DFT results

Task: estimate the DFT-PBEsol result for moncheite (PtTe$_2$).
Answer: resistivity of a square wire of width 8 nm at room temperature, including spin-orbit coupling 41.0 micro-ohm cm

Task: estimate the DFT-PBEsol result for Ta$_5$VRe$_4$ (P4/mmm, no. 123).
Answer: resistivity of a square wire of width 8 nm at room temperature, including spin-orbit coupling 22.1 micro-ohm cm

Q: What does DFT-PBEsol give for Hf$_3$RuOs$_2$ (P-3m1, no. 164)?
A: The resistivity of a square wire of width 8 nm at room temperature, including spin-orbit coupling is 32.4 micro-ohm cm.

Q: What does DFT-PBEsol give for RbY$_4$BiTe$_4$ (R3m, no. 160)?
A: The resistivity of a square wire of width 8 nm at room temperature, including spin-orbit coupling is 56.1 micro-ohm cm.

Task: estimate the DFT-PBEsol result for Pt$_6$SbAsTe$_2$ (R3m, no. 160).
Answer: resistivity of a square wire of width 8 nm at room temperature, including spin-orbit coupling 31.3 micro-ohm cm